First-principles data

* LiNbO3-type ZnSnO3 [R3c], +1.5% biaxial strain in the (11-20) plane: r²SCAN electron effective mass 0.21 m₀